Computed values

Q: What does HSE06 give for Hf2B3C (Imm2)?
A: The density of states within about 0.2 eV of the Fermi energy is 0.230 states/eV per atom.

Q: What does HSE12s give for tetragonal Sc4ZrTaCo6 (I4/mmm)?
A: The calculated bandgap is 0.00 eV.